## Rb<sub>4</sub>SSe (space group P4/mmm, No. 123), -1% biaxial strain in the (001) plane
DFT-PBEsol results
V/N: 39.3 Å^3/atom

## 3R-NbS2 (space group R3m), +1.5% shear strain between [11-20] and [0001]
rVV10 results
near-Fermi-level density of states (DOS, window half-width ≈ 0.2 eV): 0.994 states/eV per atom
mean magnitude of the group velocity on the Fermi surface: 2.068 10⁵ m/s
strain energy: 0.125 meV per atom
τ<sub>shear</sub>: 0.134 GPa

## Be<sub>2</sub>ZnCdSe<sub>4</sub> (space group Pc, No. 7)
MACE-MPA-0 (machine-learned potential) results
bulk modulus K: 62 GPa

## Ge3Sn (space group C2/m)
DFT-PBEsol results
remark: without LO-TO splitting
top zone-centre optical mode: 268 1/cm

## NbRhSn (space group F-43m, No. 216), +1.5% uniaxial strain along [111]
OFR2 results
strain energy: 2.365 meV per atom
longitudinal stress in uniaxial tension (+) or compression (−): 2.747 GPa

## La<sub>5</sub>YAu<sub>4</sub>Li<sub>2</sub> (space group I4mm, No. 107)
MACE-MPA-0 (machine-learned potential) results
bulk modulus K: 43 GPa

## Pb2Sn2Se3Te (space group Cm)
DFT-HSE06 results
highest zone-center phonon frequency of the computed cell: 138.1 1/cm

## Mo<sub>2</sub>Cu<sub>3</sub>Ag<sub>3</sub> (space group Amm2, No. 38)
MACE-MPA-0 (machine-learned potential) results
softest optical mode frequency at q = 0 (negative if unstable): 19.55 1/cm